Computed values

2H-MoS2 (space group P63/mmc), vacancy of Mo next to interstitial H, 2H polytype, at the measured lattice, charge -3, Cs symmetry, local vibrational mode: the highest of 3, mainly a stretch of S-H
functional: RPBE
remark: the structure may be metastable in r2SCAN
harmonic wavenumber ν̃: 2484 cm⁻¹

HfZrO4 (space group P21), Sr on Zr's site, an ordered alloy
functional: HSE06
remark: the host's gap may be too narrow
ε(0/2-) − E$_v$: 1.12 eV
E$_c$ − ε(0/2-): 4.62 eV

zinc-blende GaAs (space group F$\bar{4}$3m), complex of an O-on-As substitution and a Si-on-Ga substitution, charge 0, Cs symmetry, local vibrational mode: the highest of 4, shared by the defect's O and Si
functional: r2SCAN
KE(defect O)/KE(mode): 0.66
KE(defect Si)/KE(mode): 0.34
angle of the mode eigenvector to a ⟨110⟩ axis at the defect's oxygen atom: 15 degrees

InAs (001) (beta2(2x4) reconstruction, otherwise clean), reaction PH3(g) + Cl* → PH2* + HCl(g) (exchange with a surface group; the molecule's H atom bonds to the surface group's Cl atom, and the rest of the molecule stays on the surface) at a surface In atom at the trench's edge, As-H at a neighbouring site, 2.96 nm² periodic surface cell
functional: transition-state theory on rev-vdW-DF2//r²SCAN+rVV10
remark: not checked against measurements; the products lie above the transition state; the saddle may be that of another motion
log10 of the number of barrier crossings per second per free site from the gas at 1 Torr, 400 °C: -1.3
log10 of the number of barrier crossings per second per free site from the gas at 1 Torr, 550 °C: -0.5
log10 of the number of barrier crossings per second per free site from the gas at 1 Torr, 700 °C: 0.2
log10 of the rate constant in s⁻¹ from the adsorbed state at 400 °C: 4.6
log10 of the rate constant in s⁻¹ from the adsorbed state at 550 °C: 6.1
log10 of the rate constant in s⁻¹ from the adsorbed state at 700 °C: 7.2

dissociation of adsorbed Al(CH$_3$)$_2$Cl into adsorbed Al(CH$_3$)Cl and CH$_3$ on the Al/Co-terminated CoAl(110) surface bearing 6.6 CO per nm², 0.91 nm² surface supercell
functional: RPBE//rev-vdW-DF2
remark: the saddle has no imaginary mode on a rigid slab; the layer rearranges into a higher form than its reference, and a lower one may exist
transition-state energy relative to the gas-phase reactant: 1.07 eV

Al (space group Fm-3m), dissolved Co
functional: r2SCAN
remark: this method missed its lab check on differences between solutes
equilibrium activation energy for diffusion by the vacancy mechanism, relative to its most stable site: 2.07 eV

bare Mo(110), band of the antisymmetric deformation of CH3 bonded to O (2 modes per cell) at the reacting site before the step OMe* + H* → MeOH (earlier: MeOH dissociates at a bond to H), 1.1 nm² cell
functional: rev-vdW-DF2
remark: not checked against measurements
IR intensity per cell with the field normal to the surface: 0.1 km/mol

4H-SiC (space group P6$_3$mc), Ga-on-C substitution, 4H polytype, C(h) site, neutral charge state, 1 unpaired electron, defect concentration 1×10²⁰ cm⁻³, directionally averaged
functional: HSE06 (partly with r²SCAN force constants) + T-matrix and Boltzmann transport
remark: the same calculation in r2SCAN missed its lab check; leaves out scattering by the defect's spin or reorientation; rough, as its electronic state depends on the k-points
lattice thermal conductivity (T = 300 K, boundary mean free path Λ$_b$ = 20 nm): 22.3 W/m-K
lattice thermal conductivity (T = 300 K, boundary mean free path Λ$_b$ = 100 nm): 41.2 W/m-K
lattice thermal conductivity (T = 300 K, boundary mean free path Λ$_b$ = 1000 nm): 61.2 W/m-K

MgZnO$_2$ (Pmc2₁) containing 6.6×10²⁰ cm⁻³ Nb dopants on Mg sites (Nb occupancy of 3.12% of the Mg sites), atomically ordered alloy, neutral dopants on a regular lattice, r2SCAN cell of the dopant-free crystal, SOC off
functional: LAK on r²SCAN geometries
remark: not checked against measurements
centre energy of the second-lowest majority-spin Nb d band in the conduction band relative to E$_v$: 5.09 eV
second-lowest majority-spin Nb d conduction-band level bottom above the VBM: 4.99 eV
maximum energy of the second-lowest majority-spin Nb d level within the conduction band above the VBM: 5.27 eV
filling of the second-lowest majority-channel Nb d resonance in the conduction band: 0.0 %
fraction of the second-lowest majority-spin Nb d conduction-band state localized on Nb: 60 %

a 3-atom Nb cluster on monolayer 1T-PtSe2, lowest form found, unreacted with the surface
functional: PBEsol
remark: the same calculation in r2SCAN+rVV10 missed its lab check; rests on an intact structure that is metastable against reacting with the surface; the program warned about an electronic state
E$_b$ = (E$_{slab}$ + n E$_{atom}$ − E$_{cluster}$/slab)/n: 5.30 eV

W (space group Im$\bar{3}$m), random substitution of tungsten by vanadium, concentration of 25.0 per 100 host sites
functional: PBEsol
root mean square deviation (RMSD) of atomic positions from the lattice sites: 0.03 Å
largest principal strain against the perfect crystal at equal volume, in any cell, uncertain by up to 2 points: 0.2 %

reaction Al(CH3CH(CH2)CH3)2(acac)* → Al(CH3CH(CH2)CH3)(acac)* + CH3CH(CH2)CH3* on Al/Cu-terminated η2-CuAl(001) (axes b < c < a), acac: acetylacetonate
functional: rev-vdW-DF2
remark: this method puts whole depositions too far uphill
ΔE of reaction with adsorbates at infinite separation: -0.65 eV

hydroxylated wurtzite ZnO(10$\bar{1}$0) with 3.0 terminal OH, 3.0 bridging OH and 3.0 H$_2$O per nm², Al atom (in C4H10AlO; bonded to O and C, and to 2 O of the surface) of the adsorbed product of the step O-H* + AlMe2(OiPr) → O-AlMe(OiPr)* + CH4, adsorbed at a surface density of 0.75 × 10¹⁴ per cm²
functional: r²SCAN on r²SCAN+rVV10 geometries
remark: the product may have lower forms
Al Bader charge (ground state): 2.42 e
Al Bader charge (core-hole state, incl. hole charge): 2.76 e
Bader electrons gained by the adsorbate upon core-hole creation (overestimates the charge transfer): 0.26

low-density amorphous InGaZnO$_4$ (mass density 4.75 g/cm³) containing an H_i defect, independent structural model 5 with 168 atoms
functional: r²SCAN + transition-state theory
remark: a learned potential made the glass; the activation energy is too high, to judge by measurements
log10 of the effective defect diffusivity in cm²/s at 100 °C, Fermi level at the conduction band minimum, including trapping at charge -1: -20.1
log10 of the effective defect diffusivity in cm²/s at 200 °C, Fermi level at the conduction band minimum, including trapping at charge -1: -16.1
log10 of the effective defect diffusivity in cm²/s at 300 °C, Fermi level at the conduction band minimum, including trapping at charge -1: -13.5
log10 of the effective defect diffusivity in cm²/s at 400 °C, Fermi level at the conduction band minimum, including trapping at charge -1: -11.7

TiN (space group Fm$\bar{3}$m), freestanding 1.58-nm-diameter nanowire oriented along the [110] direction, 62 atoms per unit cell, composition Ti$_{31}$N$_{31}$
functional: r2SCAN
broken-bond fraction of the ideal bulk-truncated structure (bulk bonds ≤ 2.54 Å): 13 %
fraction of undercoordinated atoms in the ideal bulk-cut structure: 39 %

(100)-oriented LiF surface, ligand transfer F* + B(NMe2)3 → NMe2* + BF(NMe2)2, which hands NMe2 to a top Li atom (originally bonded to 5 F), surface unit cell of 1.18 nm²
functional: rev-vdW-DF2//r²SCAN+rVV10
remark: not checked against measurements; a surface atom is also pulled from its site; the product has a lower form
energy change of reaction, separated reactants to products after desorption: 3.05 eV
energy change on desorption of the gaseous product: 0.75 eV

isolated Mn adatom on F-passivated Si(111) with one F per top-layer Si atom
functional: transition-state theory on HSE06//r²SCAN+rVV10 with r²SCAN+rVV10's prefactor
remark: the same calculation in r2SCAN+rVV10 missed its lab check on barriers; the program warned about an electronic state; functionals disagree on its spin; an idealized termination; only a scale, as the barrier is under 3 kT
single-path hopping rate in the most favourable direction at 250 °C: 1.3e+11 s⁻¹
single-path hopping rate in the most favourable direction at 400 °C: 2.4e+11 s⁻¹

substrate-free film of 7 cation planes cut parallel to (100) from a halite-type MgO crystal (Fm-3m), 3×3 cell with bare faces: 1 Zn substituted for Mg, 79 Å² cell, dopant layer = outermost cation layer
functional: LDA on r²SCAN+rVV10 geometries
remark: the same calculation in r2SCAN+rVV10 missed its lab check
dopant segregation energy referenced to the mid-film site, negative when segregation is favored: -0.159 eV per Zn

amorphous multicomponent oxide with In, Ga and Zn cations in a mole ratio of 2:1:1, O atom (bonded to 3 In and 1 Zn; 3.97 Å from the defect) at an O vacancy with one H 2.3 Å away (charge -1; as H on metal; the missing O was bonded to 1 In, 1 Ga and 1 Zn; the metals nearest to the vacant site are Ga at 1.6 Å, In at 1.8 Å, Zn at 2.6 Å, Zn at 2.9 Å and Ga at 3.4 Å)
functional: r2SCAN
remark: not checked against measurements; a learned potential made the glass; metals trap two of the electrons, and in HSE06 such forms are almost never as stable as charge +1; without the cell's charged background, about 0.2 eV higher per unit of positive charge; with the core hole its sign may differ
O 1s binding energy shift without final-state effects, relative to the O average in the defect-free film: 0.24 eV
ΔE$_B$(O 1s, initial state) with respect to the same site in the defect-free cell: -0.04 eV

dissociation of adsorbed Si$_2$H$_6$ into SiH$_3$SiH$_2$* and H* on Si-terminated CoSi$_2$(111) bearing 1.8 PF$_3$ per nm², 1.12 nm² surface supercell
functional: rev-vdW-DF2
remark: not checked against measurements; an adsorbed state may be short-lived
ΔE of reaction with adsorbates at infinite separation: -0.83 eV

amorphous multicomponent oxide with In, Ga and Zn cations in a mole ratio of 2:3:1, In atom (with a share of the trapped electrons; neighbours O at 2.14, 2.16, 2.17 and 2.28 Å; nearest metal In at 2.95 Å; 1.53 Å from the defect) at an O vacancy with one H 3.4 Å away (charge -1; as H on metal; the missing O was bonded to 2 In, 1 Ga and 1 Zn; the metals nearest to the vacant site are In at 1.5 Å, In at 1.8 Å, In at 2.6 Å, In at 2.8 Å and Ga at 3.4 Å)
functional: LAK on r²SCAN geometries
remark: such values missed their lab check, which had only other elements; a learned potential made the glass; metals trap two of the electrons, and in HSE06 such forms are almost never as stable as charge +1
indium-115 quadrupolar coupling C_Q: -91 MHz
quadrupolar asymmetry: 0.84

SiH$_2$I$_2$* → SiH$_2$I* + I* on CsCl-type RuSi(110), Ru/Si termination, 2.1 C(CH2)3 per nm² precoverage, 0.97 nm² cell, tmm: trimethylenemethane
functional: rev-vdW-DF2
remark: not checked against measurements; the surface itself rearranges; the layer rearranges into a higher form than its reference, and a lower one may exist; it may split as it lands
ΔE of reaction with adsorbates at infinite separation: -1.44 eV

cassiterite (SnO$_2$), Ir-on-Sn substitution, charge +1, spin 1, about D2h symmetry, nucleus: Sn with 6 O at 2.06 to 2.07 Å, 4.77 Å from the atom with the most spin, mean of 4 alike
functional: PBEsol on HSE06 geometries
spin density integrated over the atom's Voronoi cell: 0.000 electrons

O atom adsorbed on Ru(0001) at a CH$_3$ precoverage of 5.9 nm⁻², 1.02 nm² surface supercell
functional: rev-vdW-DF2
remark: this method missed its lab check on clean surfaces
formation energy referenced to gas-phase H$_2$O and H$_2$: -0.38 eV
coverage-induced change in adsorption energy from the clean surface (positive if weaker): 0.25 eV